Calculations on Gd2Mn2Si5Ge [Amm2] with DFT-PBEsol yield a net magnetization of 1.40 Bohr magnetons per atom. Calculations on orthorhombic CuSiO$_{3}$ [#51] ((001) in-plane biaxial strain of +1%, no out-of-plane cell relaxation) with rVV10 (remark: not the ground state) yield a net magnetization of 0.20 Bohr magnetons per atom. With DFT-r2SCAN, we obtain for monoclinic Au$_{2}$FeMn$_{3}$C$_{2}$ [#6] a net magnetization of 1.29 Bohr magnetons per atom. With TM, we obtain for triclinic PuCs$_{2}$Br$_{3}$Cl$_{3}$ [#1] a net magnetization of 0.44 Bohr magnetons per atom.